WC predicts that a neutral P-site vacancy (VP) (site 2 of 2) in orthorhombic Ga4P3As (space group Amm2) (32-site supercell) (remark: doubtful) has a total magnetic moment per cell of 0.463 μB and a largest local magnetic moment (spin contribution) of 0.114 μB.